Sr6TeS4Se (C2/m) by SCAN → calculated energy band gap 2.50 eV
CuMo4GeC2 (P-6m2), cell parameters taken from Mo4AuGeC2 by MS-B86bl → calculated energy band gap 0.00 eV